Calculated properties

Calculations on an O atom (of a hydroxyl; neighbours Ga at 1.87 Å (which has 4 O), In at 2.18 Å (6 O); H at 1.028 Å; 1.03 Å from the defect) at interstitial H (charge +1; as a hydroxyl; nearest metals Ga at 2.3 Å, Zn at 2.5 Å, Ga at 2.7 Å, In at 2.7 Å and Ga at 3.0 Å) in amorphous In-Ga-Zn-O (In:Ga:Zn = 3:2:1) with LAK with a full core hole on r2SCAN geometries (remark: such values missed their lab check; a learned potential made the glass) yield a shift of the onset of the O K-edge absorption (relative to the same atom without the defect) of 1.62 eV and a shift of the centroid of the O K-edge absorption (relative to the same atom without the defect) of 1.26 eV.
Calculations on an O atom (of a hydroxyl; neighbours Ga at 1.88 Å (which has 4 O), Ga at 1.95 Å (5 O); H at 1.011 Å; 1.01 Å from the defect) at interstitial H (charge +1; as a hydroxyl; nearest metals Ga at 2.3 Å, Ga at 2.5 Å, Ga at 2.5 Å, Ga at 2.9 Å and Zn at 3.0 Å) in amorphous In-Ga-Zn oxide (In:Ga:Zn = 2:3:1) with LAK with a full core hole on r2SCAN geometries (remark: such values missed their lab check; a learned potential made the glass; includes a lasting rearrangement of the glass) yield a shift of the onset of the O K-edge absorption (relative to the same atom without the defect) of 2.14 eV and a shift of the centroid of the O K-edge absorption (relative to the same atom without the defect) of 1.55 eV.
Calculations on an O atom (neighbours Ga at 1.86 Å (which has 4 O), Ga at 1.92 Å (4 O), Ga at 1.95 Å (3 O); 2.98 Å from the defect) at an O vacancy (charge 0; the missing O was bonded to 2 Ga and 1 Zn; nearest metals Ga at 1.6 Å, Ga at 1.7 Å, Zn at 1.8 Å, Ga at 3.7 Å and Zn at 3.9 Å) in amorphous In-Ga-Zn-O (In:Ga:Zn = 1:3:2) with r2SCAN with a full core hole (remark: such values missed their lab check; a learned potential made the glass) yield a shift of the onset of the O K-edge absorption (relative to the same atom without the defect) of -0.60 eV and a shift of the centroid of the O K-edge absorption (relative to the same atom without the defect) of 0.03 eV.
With r2SCAN with a full core hole, we obtain for an O atom (neighbours Ga at 1.74 Å (which has 3 O), Zn at 1.95 Å (4 O), Zn at 2.00 Å (4 O); 3.03 Å from the defect) at an O vacancy (charge +2; the missing O was bonded to 1 In, 1 Ga and 1 Zn; nearest metals Zn at 2.2 Å, Ga at 2.5 Å, In at 2.7 Å, Ga at 3.2 Å and In at 3.4 Å) in melt-quenched amorphous InGaZnO$_{4}$ (quench rate 3 K/ps) (remark: such values missed their lab check; a learned potential made the glass) a shift of the onset of the O K-edge absorption (relative to the same atom without the defect) of -1.33 eV and a shift of the centroid of the O K-edge absorption (relative to the same atom without the defect) of -0.16 eV.
Calculations on an O atom (neighbours Ga at 1.87 Å (which has 4 O), Zn at 1.94 Å (4 O), In at 2.13 Å (5 O); 2.86 Å from the defect) at an O vacancy (charge +2; the missing O was bonded to 1 In and 2 Zn; nearest metals Zn at 1.9 Å, Zn at 2.2 Å, Zn at 2.6 Å, In at 3.0 Å and In at 3.4 Å) in amorphous In-Ga-Zn-O (In:Ga:Zn = 1:1:4) with r2SCAN with a full core hole (remark: such values missed their lab check; a learned potential made the glass) yield a shift of the onset of the O K-edge absorption (relative to the same atom without the defect) of -0.51 eV and a shift of the centroid of the O K-edge absorption (relative to the same atom without the defect) of 0.02 eV.
With LAK with a full core hole on r2SCAN geometries, we obtain for an O atom (neighbours Ga at 1.83 Å (which has 4 O), Ga at 1.87 Å (4 O), Ga at 2.02 Å (6 O); 3.39 Å from the defect) at an O vacancy (charge +2; the missing O was bonded to 1 In and 2 Ga; nearest metals Ga at 2.6 Å, In at 2.7 Å, Ga at 3.1 Å, Ga at 3.3 Å and Zn at 3.4 Å) in amorphous In-Ga-Zn-O (In:Ga:Zn = 1:4:1) (remark: such values missed their lab check; a learned potential made the glass; includes a lasting rearrangement of the glass) a shift of the onset of the O K-edge absorption (relative to the same atom without the defect) of 0.10 eV and a shift of the centroid of the O K-edge absorption (relative to the same atom without the defect) of -0.10 eV.
Calculations on an O atom (neighbours Ga at 1.92 Å (which has 4 O), Zn at 1.94 Å (4 O), Ga at 1.98 Å (5 O), In at 2.63 Å (5 O); 3.35 Å from the defect) at an O vacancy (charge 0; the missing O was bonded to 2 In and 1 Ga; nearest metals Ga at 1.4 Å, In at 1.8 Å, In at 2.3 Å, Zn at 2.7 Å and Zn at 3.4 Å) in amorphous In-Ga-Zn-O (In:Ga:Zn = 4:2:3) with r2SCAN with a full core hole (remark: such values missed their lab check; a learned potential made the glass) yield a shift of the onset of the O K-edge absorption (relative to the same atom without the defect) of -0.10 eV and a shift of the centroid of the O K-edge absorption (relative to the same atom without the defect) of 0.20 eV.
Calculations on an O atom (neighbours Ga at 1.86 Å (which has 4 O), Ga at 1.92 Å (3 O), Ga at 1.98 Å (5 O); 2.4 Å from the defect) at an O vacancy (charge 0; the missing O was bonded to 1 In and 2 Ga; nearest metals In at 1.4 Å, Ga at 1.5 Å, Ga at 2.5 Å, In at 3.4 Å and Ga at 3.6 Å) in a-InGaO (In:Ga = 1:5) with LAK with a full core hole on r2SCAN geometries (remark: such values missed their lab check; a learned potential made the glass) yield a shift of the onset of the O K-edge absorption (relative to the same atom without the defect) of 0.06 eV and a shift of the centroid of the O K-edge absorption (relative to the same atom without the defect) of -0.10 eV.
With r2SCAN with half a core hole, we obtain for an O atom (neighbours Ga at 1.96 Å (which has 5 O), In at 2.11 Å (6 O), In at 2.19 Å (6 O), In at 2.27 Å (5 O); 2.09 Å from the defect) at an O vacancy (charge 0; the missing O was bonded to 2 In and 2 Ga; nearest metals Ga at 1.3 Å, In at 1.9 Å, In at 2.2 Å, Ga at 2.6 Å and Ga at 3.6 Å) in a-InGaO (In:Ga = 1:1) (remark: such values missed their lab check; a learned potential made the glass) a shift of the onset of the O K-edge absorption (relative to the same atom without the defect) of -0.37 eV and a shift of the centroid of the O K-edge absorption (relative to the same atom without the defect) of -0.18 eV.
With LAK with a full core hole on r2SCAN geometries, we obtain for an O atom (of a hydroxyl; neighbours Ga at 1.91 Å (which has 5 O), Ga at 2.07 Å (5 O), In at 2.31 Å (6 O); H at 1.003 Å; 1.0 Å from the defect) at interstitial H (charge +1; as a hydroxyl; nearest metals Ga at 2.3 Å, Ga at 2.5 Å, Ga at 2.6 Å, In at 2.8 Å and In at 2.9 Å) in a-InGaO (In:Ga = 1:2) (remark: such values missed their lab check; a learned potential made the glass) a shift of the onset of the O K-edge absorption (relative to the same atom without the defect) of 2.10 eV and a shift of the centroid of the O K-edge absorption (relative to the same atom without the defect) of 1.12 eV.
With LAK with a full core hole on r2SCAN geometries, we obtain for an O atom (neighbours In at 2.06 Å (which has 5 O), In at 2.09 Å (6 O), In at 2.09 Å (6 O); 2.95 Å from the defect) at an O vacancy (charge 0; the missing O was bonded to 4 In; nearest metals In at 1.7 Å, In at 2.0 Å, In at 2.5 Å, In at 2.9 Å and Zn at 3.7 Å) in amorphous In-Ga-Zn oxide (In:Ga:Zn = 10:1:1) (remark: such values missed their lab check; a learned potential made the glass) a shift of the onset of the O K-edge absorption (relative to the same atom without the defect) of -0.34 eV and a shift of the centroid of the O K-edge absorption (relative to the same atom without the defect) of -0.07 eV.
With LAK with a full core hole on r2SCAN geometries, we obtain for an O atom (neighbours Zn at 1.94 Å (which has 4 O), Zn at 2.04 Å (4 O), In at 2.17 Å (6 O), In at 2.45 Å (4 O); 3.85 Å from the defect) at an O vacancy (charge 0; the missing O was bonded to 1 In and 2 Zn; nearest metals Zn at 1.7 Å, In at 1.8 Å, Zn at 2.3 Å, Zn at 3.4 Å and Zn at 3.5 Å) in a-InZnO (In:Zn = 1:1) (remark: such values missed their lab check; a learned potential made the glass; the structure isn't a minimum in HSE06) a shift of the onset of the O K-edge absorption (relative to the same atom without the defect) of -0.08 eV and a shift of the centroid of the O K-edge absorption (relative to the same atom without the defect) of 0.06 eV.